Simulation summary

IrAl<sub>3</sub> (P6<sub>3</sub>/mmc), (11-20) top surface, current along [1-100], single crystal with fully diffuse surfaces / r2SCAN + a Boltzmann size-effect model (remark: not checked against measurements; its bulk resistivity comes from a calculation that missed its lab check; the lattice has imaginary phonons at 295 K in one or more functionals) / electrical resistivity as a 5 nm thin film at 295 K: 63.8 uOhm cm / electrical resistivity as a 10 nm thin film at 295 K: 46.0 uOhm cm / electrical resistivity as a 20 nm thin film at 295 K: 35.5 uOhm cm
amorphous In-Ga-Zn oxide (In:Ga:Zn = 5:1:6), In atom (bonded to 5 O; to 4 O without the defect; 3.44 Å from the defect) at interstitial H (charge -1; as H on metal; nearest metals Zn at 1.7 Å, Zn at 1.7 Å, Ga at 2.8 Å, Zn at 3.0 Å and In at 3.1 Å) / DFT-r2SCAN (remark: not checked against measurements; a learned potential made the glass; usually not the lowest form at this charge; without the cell's charged background, about 0.2 eV higher per unit of positive charge; with the core hole its sign may differ) / In 1s binding energy shift in the initial-state approximation, relative to the In mean in the pristine film: -0.14 eV / initial-state In 1s core-level binding energy shift relative to the same atom in the defect-free structure: -0.16 eV